Simulation summary

Crystal; System; Theory; Specific surface energy [J m⁻²]
(111)-oriented fluorite-type neptunium dihydride surface; outermost layer H, subsurface Np; r2SCAN; 0.80